Calculated properties

Task: estimate the DD-RSH-CAM result for W incorporated on the Ge sublattice (W_Ge) in Ge4Se3S (P-1, No. 2) (an ordered alloy, on the 2i site with 1 S + 2 Se neighbours at a mean 2.53 Å).
Answer: highest stable charge q 1 e

Task: estimate the HSE06//r2SCAN+rVV10 result for the removal of one surface atom as SiH3(g) on (11-20) face of 4H-SiC, initially bare, after uptake of 18.6 H per square nanometre (1.07 nm² cell) (remark: not checked against measurements; a rebuilt layer, which a real surface needn't reach; an upper bound).
Answer: removal energy of the most easily removed site found, with surface species providing any ligands 2.86 eV

Q: What does r2SCAN+rVV10 give for a surface Ir atom (bonded to 9 Ir, and to C of the adsorbate; 1.2 Å below the adsorbate-free surface's top heavy atom) beside intact adsorbed HCHO on Ir(111) slab with a p(2×2) array of O adatoms in threefold fcc positions (¼ monolayer) (coverage 0.98 per nm²) (remark: at best metastable, as a reacted form is lower)?
A: The shortest Ir–Ir bond is 2.70 angstrom, the longest Ir-Ir bond distance is 2.76 angstrom and the r(Ir_surf–C_ads) is 2.08 angstrom.

Q: What does r2SCAN+rVV10 give for an N atom (in C11H24HfN3; bonded to H, 2 C and Hf; donating an H bond to O) of reacted HfCp(NMe2)3 (turned into C11H24HfN3 (with H from the slab, on Hf and O)) on hydroxyl-covered monoclinic HfO2(001) with a bridging OH density of 7.6 × 10¹⁴ cm⁻² (coverage 0.95 per nm²) (remark: other products may be lower)?
A: The r(N-H) is 1.05 angstrom, the r(N-C) is 1.48 angstrom, the r(N-Hf) is 2.31 angstrom, the hydrogen-bond distance from the donated H to the O acceptor is 1.62 angstrom and the vertical distance above the highest heavy atom of the adsorbate-free surface is 1.7 angstrom.

Task: estimate the rev-vdW-DF2 result for 2% biaxially tensile-strained free-standing ML 2H-WSe2 containing one F_Se defect (remark: such values missed their lab check).
Answer: E(+1/0) - E_VBM 0.66 eV, E_CBM - E(+1/0) 0.71 eV, (+1/0) transition level referenced to vacuum -4.75 eV, E(0/-1) - E_VBM 1.54 eV, E_CBM - E(0/-1) -0.17 eV and (0/-1) transition level referenced to vacuum -3.87 eV

Task: estimate the r2SCAN+rVV10 result for pyridine adsorbed on hydroxylated monoclinic ZrO2(-111), with 2.3 terminal OH, 2.3 bridging OH and 2.3 H2O per nm² (coverage 0.75 per nm², intact).
Answer: surface deformation energy 0.30 eV, adsorbate strain energy (distortion/interaction analysis) 0.02 eV, ΔE_int of the deformed adsorbate and slab -1.66 eV and change in nonlocal dispersion energy on adsorption -0.36 eV

Task: estimate the HSE06 on r2SCAN geometries result for an O atom (bonded to 4 Ga at 1.84 to 2.22 Å) in amorphous Ga2O3 (defect-free, quenched sample 8) (remark: such values missed their lab check; a learned potential made the glass).
Answer: nuclear quadrupole coupling constant C_Q of ¹⁷O -3.46 MHz

Q: What does r2SCAN on PBEsol geometries give for random substitution of tantalum by molybdenum in Ta (tantalum) (Im-3m, No. 229) (3.0 per 100 lattice sites)?
A: The N(E_F) is 1.2 states/(eV atom).